Calculated properties

r2SCAN with independent particles and HSE06's gap, where absorption reaches 1 per μm run on BaYCuS3 (space group Cmcm), gap: HSE06, wavelength: 589, thickness: 500 (remark: by direct transitions alone, 0.64 eV above the indirect gap) finished: E(α = 1 μm⁻¹) = 2.77 eV
r2SCAN with independent particles and HSE06's gap, where absorption reaches 1 per μm run on cubic magnesium ruthenium hydride Mg2RuH6 (space group Fm-3m) (remark: 0.88 eV above the gap) finished: E(α = 1 μm⁻¹) = 5.42 eV
r2SCAN+U with independent particles and HSE06's gap, where absorption reaches 1 per μm run on monoclinic indium vanadium oxide In2V2O7 (space group C2/m), gap: HSE06, wavelength: 589, thickness: 500 (remark: by direct transitions alone, 0.18 eV above the indirect gap) finished: E(α = 1 μm⁻¹) = 2.48 eV
r2SCAN+rVV10 with independent particles and HSE06's gap, where absorption reaches 1 per μm run on orthorhombic Nd2(CN2)NCl (space group Cmmm), gap: HSE06, wavelength: 589, thickness: 500 (remark: by direct transitions alone, 0.80 eV above the indirect gap) finished: E(α = 1 μm⁻¹) = 3.38 eV